Computed values

According to r2SCAN+rVV10, RbAuBr2 (R-3m, rhombohedral) has a me* (DOS) of 0.63 m₀, a Nc at room temperature of 1.3e+19 cm⁻³, an energy difference between the first and second conduction bands of 2.86 eV, a mh of 2.7 m₀, a valence-band density-of-states effective mass of 5.6 m₀ and a 300 K effective density of valence-band states NV of 3.3e+20 cm⁻³.
At the r2SCAN level, TiRhIr2 (P4/mmm, tetragonal) shows a Re(ε) at 633 nm of 17 and a dielectric loss factor ε″ at 633 nm wavelength of 42.